Computed values

| compound | symmetry | method | remark | formation energy [eV/atom] | lab value |
|---|---|---|---|---|---|
| La5Pb3C | P63/mcm | PBEsol | - | -0.5 | - |
| Zn3V2O8 | Cmce | PBE+U | - | -2.1 | - |
| SnSiO4 | P21 | PBE | doubtful: it includes the strain energy of another functional's geometry | -2.0 | - |
| Sr2RuNbO6 | C2/m | RPBE | doubtful: it includes the strain energy of another functional's geometry | -2.4 | - |
| intermetallic HgIn5 | #187 | r2SCAN | - | 0.0 | - |
| rock-salt AlAs | Fm-3m | r2SCAN | - | -0.3 | AlAs (F-43m): formation enthalpy -116.32 kJ/mol (298.15 K) |
| tantalum niobium carbide Ta2NbC3 | #164 | PBE | - | -0.7 | - |
| CoPd3Ge2Si2 | #6 | PBEsol | - | -0.5 | - |
| intermetallic CrTa | #65 | MACE-MPA-0 (machine-learned potential) | - | 0.1 | - |
| BiSbTe3 | R3m | MS2 | doubtful: it includes the strain energy of another functional's geometry | -0.2 | - |
| Zn2GeSe3 | #156 | LDA | - | -0.3 | - |
| IrNi2 | I4/mcm | revPBE | doubtful: it includes the strain energy of another functional's geometry | 0.4 | - |
| strontium lead tin oxide SrPbSn2O6 | #38 | MACE-MPA-0 (machine-learned potential) | - | -2.0 | - |
| fluorite-type lutetium dihydride | - | LDA | - | -0.8 | formation enthalpy -49.5 kcal/mol (from dissociation pressures) |
| Ga3Al3Sb4As2 | #25 | PBEsol | - | -0.2 | - |
| La2PtSnO6 | R-3 | AM05 | doubtful: it includes the strain energy of another functional's geometry | -2.0 | - |